First-principles data

HSE06 gives orthorhombic RbGd2CuSeS3 in Cmcm, no. 63 a calculated VBM–CBM gap of 1.7 eV.

HSE06 predicts that SnSb3As in Cc has a calculated VBM–CBM gap of 0.6 eV.

HSE06 gives Ba5(PO4)3Br in P63/m a calculated VBM–CBM gap of 6.7 eV.

HSE06 predicts that CsCuO2 in Cmcm has a calculated VBM–CBM gap of 3.0 eV.

r2SCAN gives rhombohedral Mg2ScTaO6 in R3, no. 146 a calculated VBM–CBM gap of 4.9 eV.

HSE06 gives triclinic MoOCl4 in P-1, no. 2 a calculated VBM–CBM gap of 2.4 eV.

r²SCAN+rVV10 gives hexagonal SnTe2 in P63mc, no. 186 a calculated VBM–CBM gap of 0.0 eV.

HSE06 gives triclinic C6H10CuLi2O11 in P-1, no. 2 a calculated VBM–CBM gap of 4.5 eV.